At the HSE06 hybrid DFT level, CsZn4Sb2As in P4/mmm (remark: doubtful: it includes the strain energy of another functional's geometry) shows a formation energy per atom of -0.28 eV/atom.
At the mBEEF level, RhIn in C2/m (remark: doubtful: it includes the strain energy of another functional's geometry) shows a formation energy per atom of -0.35 eV/atom.
According to HSE06 hybrid DFT, BaSrAg2P2 in P-3m1 (remark: doubtful: it includes the strain energy of another functional's geometry) has a formation energy per atom of -0.84 eV/atom.
At the HSE06 hybrid DFT level, WPt6Ti5 in Cmmm shows a formation energy per atom of -0.89 eV/atom.
According to MACE-MPA-0 (machine-learned potential), CoPtGeSi3 in R3m has a formation energy per atom of -0.40 eV/atom.
According to SOGGA, SrGeBr6 in Fm-3m has a formation energy per atom of -1.02 eV/atom.
At the vdW-DF-cx level, Sr2LaRuO6 in P-1 (remark: doubtful: it includes the strain energy of another functional's geometry) shows a formation energy per atom of -2.71 eV/atom.
According to DFT-LDA, ordered GeS0.5Se1.5 in Cm (remark: doubtful: it includes the strain energy of another functional's geometry) has a formation energy per atom of -0.20 eV/atom.